elemental silicon-I, Ge_Si–Zn_Si pair, charge +1, spin 3/2, about C3v symmetry, nucleus: Si with 4 Si at 2.36 Å, 5.95 Å from the atom with the most spin, mean of 6 alike
functional: r²SCAN on HSE06 geometries
remark: the ground state is unsure; probably depends on the cell's size; sensitive to the k-mesh
net spin on the atom (in its Voronoi cell): 0.031 electrons

GaF3 adsorbed on α-cristobalite SiO2(101) with 4.9 × 10¹⁴ single silanols per cm², molecular adsorbate, areal density 0.61 nm⁻²
functional: r²SCAN+rVV10
remark: this method missed its lab check
adsorption energy (negative if bound): -1.73 eV

gas-phase reaction NiMe2(cod) → NiMe2 + cod, cod: 1,5-cyclooctadiene
functional: r²SCAN-D4//PBE0-D3(BJ)
remark: not checked against measurements; a ground state's spin is unsure
bond dissociation enthalpy at 298 K: 212.5 kJ/mol

a free-standing (111) film of 5 cation layers cut from monoclinic (P21/c) ZrO2, with 1 × (O replaced by 2 F) on each face per 49 Å² cell
functional: r²SCAN+rVV10
remark: not checked against measurements
effective coordination number in cation layer 1 (counted from the surface, mean of both faces): 5.8
effective coordination number in cation layer 2 (counted from the surface, mean of both faces): 6.7
effective coordination number in cation layer 3 (counted from the surface, mean of both faces): 6.7

the reaction Mo(CH2CHCH2)Cp(CO)2* → Mo(CH2CHCH2)(CO)2* + (Cp)* on Mo(321)
functional: RPBE//rev-vdW-DF2
remark: the barrier may be far too high, as the path may not begin at the reactant's lowest pose
activation barrier from the adsorbed reactant: 0.40 eV
energy of the transition state relative to the gas-phase reactant: -1.95 eV

AlCl/Rh(211), cell cross-section 1.07 nm^2
functional: rev-vdW-DF2
work function (0.9 per nm²): 5.57 eV
mean Bader charge per adsorbate (0.9 per nm²): 1.13 e
work function (2.8 per nm²): 5.83 eV
mean Bader charge per adsorbate (2.8 per nm²): 1.15 e
work function (4.7 per nm²): 5.53 eV
mean Bader charge per adsorbate (4.7 per nm²): 1.16 e

hydrogen interstitial (H_i) in low-density amorphous InGaZnO4, density 5.24 g/cc, q = -1, hydroxyl with O–Zn = 1.95 Å and O–In = 2.19 Å, next O at 2.64 Å from H
functional: r2SCAN
remark: a learned potential made the glass; this method's wavenumbers just missed their lab check
harmonic O-H stretch wavenumber: 3782 cm-1
O-H bond length: 0.963 Å
Bader charge of H: 0.56 e

the gas-phase dissociative ionization e⁻ + Ni(CO)2(CNMe) → Ni(CO)(CNMe)⁺ + CO + 2 e⁻, CNMe: methyl isocyanide
functional: B2GP-PLYP-D3(BJ)//ωB97X-D3(BJ)
remark: not checked against measurements; the double hybrid and the other functionals disagree
thermochemical threshold energy at 0 K: 9.57 eV